First-principles data

Task: estimate the r²SCAN result for hexagonal Ti<sub>4</sub>GaPb<sub>2</sub>C<sub>2</sub> [P6<sub>3</sub>/mmc].
Answer: volume 17.1 Å³/atom

Q: What does r²SCAN give for the (001) surface of Ag2CrO4 [Fddd] (no spin)?
A: The IP is 6.07 eV.

Task: estimate the r²SCAN result for rhombohedral Lu<sub>3</sub>ScO<sub>6</sub> [R-3].
Answer: modulus of rigidity 75 GPa and Young's modulus of elasticity 196 GPa

Q: What does r²SCAN give for the cubic CaLu<sub>2</sub>O<sub>4</sub> (111) surface [Fd-3m]?
A: The specific surface energy is 1.69 J/m².